First-principles data

Within r2SCAN+rVV10, the (1 0 0) face of Ac1 Br1 S1 [Pbca] is found to have an E_surf of 0.4 J/m^2.
Within r²SCAN, the (1 0 0) face of copper molybdenum sulfide (CuMo6S8) [P1] is found to have an E_surf of 0.5 J/m^2.
The (0 0 1) face of Hf-Rh-Cd compound Hf3Rh4Cd2 [I4/mmm] was studied in r2SCAN+rVV10, where its E_surf equals 1.0 J/m^2.
The (1 1 1) face of barium ruthenium hydride (Ba2RuH6) [Fm-3m] was studied in r2SCAN+rVV10, where its E_surf equals 0.6 J/m^2.
Within GGA-PBE, the (1 1 0) face of CsCl-type NiBe (nonmagnetic calculation) is found to have an E_surf of 2.3 J/m^2.
The (110) surface of LiGaSi2N4 [Pm] was studied in r²SCAN (remark: may be polar), where its E_surf equals 2.0 J/m^2.
Within GGA-PBE, the (10-10) surface of AuNbS2 [P-6m2] is found to have an E_surf of 1.0 J/m^2.
The (0001) face of La1 Se1 Te1 Tl1 [P3m1] (same orientation, cut at a different position) was studied in r2SCAN+rVV10, where its E_surf equals 0.4 J/m^2.
Within r2SCAN+rVV10, the (1 1 0) face of W-Tc-Pt compound WTc6Pt [Fm-3m] is found to have an E_surf of 3.2 J/m^2.
The (1 1 2) face of dysprosium iridium silicide (DyIrSi3) [I4mm] was studied in r²SCAN, where its E_surf equals 1.4 J/m^2.
The (1 0 2) face of La2 O2 Sb1 [I4/mmm] was studied in r2SCAN+rVV10, where its E_surf equals 0.9 J/m^2.
Within r²SCAN, the (1 0 0) face of Rb-Au-Sn compound RbAu4Sn5 [I-4] (same orientation, cut at a different position) (remark: perhaps lowered by a distortion) is found to have an E_surf of 0.5 J/m^2.